Simulation summary

We ran r2SCAN meta-GGA on fcc Cu(100) under a thin melt-quenched SiO2 layer (layer of 38 atoms per nm², mean of 2 samples, 102 Å² surface cell) (remark: a learned potential made the layer) and found that its mean Cu-O nearest-neighbour distance for bonds between added atoms and the substrate is 2.04 Å and its mean Cu-Si nearest-neighbour distance for bonds between added atoms and the substrate is 2.68 Å.
We ran PBE0-D3(BJ)//ωB97X-D3(BJ) on the gas-phase dissociation WSCl → WS + Cl (remark: not checked against measurements; a ground state's spin is unsure) and found that its D_0 is 4.93 eV.